* Al3AsP2 in Cmc2_1, no. 36: a fit to the RPA's screening (on r²SCAN's bands) inverse range of the screening 1.20 Å⁻¹
* CsZnP in P63/mmc: a fit to the RPA's screening (on r²SCAN's bands) inverse range of the screening 1.18 Å⁻¹
* Ba3GaSnH5 in R3m, no. 160: a fit to the RPA's screening (on r²SCAN's bands) inverse range of the screening 1.12 Å⁻¹
* scandium sesquichloride in C2/m, no. 12: a fit to the RPA's screening (on r²SCAN's bands) inverse range of the screening 1.27 Å⁻¹